Task: estimate the r2SCAN on HSE06 geometries result for Ru_Zr in monoclinic zirconium(IV) oxide in P2₁/c, no. 14 (charge -1, spin 1/2, about C1 symmetry, nucleus: Zr with 7 O at 2.05 to 2.29 Å, 3.33 Å from the atom with the most spin) (remark: hardly checked against measurements for such a metal; the isotropic part is numerically unsure by about 3 MHz; the isotropic part lacks core polarization; in a test radical the isotropic part was over 25% off the all-electron value).
Answer: ⁹¹Zr Fermi contact term A_iso -8.35 MHz